Calculated properties

ZnBa2Ge2 [C2/m] by r2SCAN => resistivity times mean free path along worst axis 597 ×10⁻¹⁶ Ω m²
AuPdTi2 [P4/mmm] by r2SCAN => resistivity times mean free path along worst axis 9.28 ×10⁻¹⁶ Ω m²